Calculated properties

crystal; space group; case; theory; surface energy σ [J/m^2]
cubic ScNi4Au(111) surface; F-43m; -; DFT-r2SCAN; 1.99
orthorhombic V5B6(081) surface; Cmmm; -; r²SCAN+rVV10; 3.92
orthorhombic AgHg2BS4(120) surface; Pmn2_1; -; DFT-r2SCAN; 0.21
tetragonal VNi(100) surface; I4_1/amd; -; DFT-r2SCAN; 2.67
MnSiO3 clinopyroxene(011) surface; -; -; r²SCAN+U; 1.11
hexagonal Hf3Os3GeAs2(10-11) surface; P-62m; -; DFT-r2SCAN; 1.83
CsW2O6; Fd-3m; (111) surface; DFT-r2SCAN; 0.71
Pd3Au5; Cmmm; (221) surface; RPBE; 0.75